DFT results

- Ga4Al3N4As3 (R3m): PBEsol DOS near E_F (about ±0.4 eV) 0.144 states/eV per atom